Task: estimate the harmonic transition-state theory on RPBE//rev-vdW-DF2 result for the reaction SiHCH3* → CH3* + SiH* on Si-terminated CoSi2(111).
Answer: log10 of the forward rate constant in s⁻¹ at 200 °C -2.6, log10 of the forward rate constant in s⁻¹ at 300 °C 0.0, log10 of the forward rate constant in s⁻¹ at 400 °C 1.9 and log10 of the reverse rate constant in s⁻¹ at 300 °C, per site at unit coverages 0.7

Q: What does PBEsol on r2SCAN+rVV10 geometries give for an MFM capacitor at 0 V (ferroelectric: Pca21 Hf0.5Zr0.5O2 (001), both electrodes: Rh (001)) (8-cation-plane slab with ordered cations, fcc Rh epitaxially strained to the slab, atomically abrupt contacts, no domain walls, zero of polarization at cubic fluorite) (remark: the same calculation in r2SCAN+rVV10 missed its lab check; the electrode is strained by up to 6.2%; an electrode reconstructed; includes any change in the interface's bonding)?
A: The change in electron barrier height on polarisation reversal (pointing away from the electrode minus towards it) is -0.37 eV.

Q: What does ωB97M(2)//PBE0-D3(BJ) give for the gas-phase reaction Al(CH3CH(CH2)CH3)I2 → AlHI2 + CH3C(CH2)CH3 (remark: the same calculation in ωB97M-V missed its lab check on main-group barriers; the saddle lies below the separated products)?
A: The one-step enthalpy of activation, 298 K is 113.7 kJ mol⁻¹.

Q: What does rev-vdW-DF2 give for CH3CHC adsorbed on tetragonal MoSi2(110) with mixed Mo/Si termination?
A: The shortest C-Si distance (adsorbate C, surface Si) is 1.88 Å, the shortest C-Mo distance (adsorbate C, surface Mo) is 2.29 Å, the largest C-C bond length inside the adsorbate is 1.51 Å and the maximum C–H bond distance in the adsorbate is 1.11 Å.